r2SCAN gives Hf$_{2}$Co$_{2}$Al intermetallic [No. 71] an elastic constant C$_{44}$ of 29.8 GPa, an elastic constant C$_{55}$ of 61.4 GPa and an elastic constant C$_{66}$ of 77.9 GPa.